Computed values

formula  symmetry  method  remark  enthalpy of formation [eV per atom]
rhombohedral Sr4Pt2Au  R-3m, no. 166  LDA  doubtful: it includes the strain energy of another functional's geometry  -0.66
tetragonal AgCu9  P4/mmm, no. 123  r2SCAN  -  0.04
monoclinic HfTiNi2  P21/m, no. 11  LDA  doubtful: it includes the strain energy of another functional's geometry  -0.47
trigonal Ta2Nb3V2N7  P3m1, no. 156  r2SCAN  -  -1.32